Calculated properties

Formula; Functional; Remark; Work of separation W_sep [J/m²]; Adhesion work (no more than twice the surface energy of the metal) [J/m²]; Angle of contact [degrees]
CuAu(101) on LiTaO3(11−20) (lithium niobate structure); r2SCAN+rVV10; this method failed a lab check: a work of adhesion's change between two substrates; 1.07; 1.07; 104